- anatase TiO2(001) hydroxylated to 4.7 terminal OH groups/nm², C atom (in C3H8O2Ti; bonded to 3 H and C; one of 2 alike) of the adsorbed product of the step (O)2Ti(OiPr)2* + H2O → (O)2Ti(OH)(OiPr)* + iPrOH (earlier: Ti(OiPr)4 binds at O-H and loses OiPr as iPrOH, then the grafted group loses OiPr as iPrOH to another O-H), at a coverage of 0.78/nm²: r2SCAN ΔSCF on r2SCAN+rVV10 geometries (remark: its lab check passed, but had no case like this; the real surface's full reconstruction is left out; the product may have lower forms) C 1s core-level binding energy (CLBE, from the surface's pre-adsorption vacuum level, aligned to one measured peak) 289.80 eV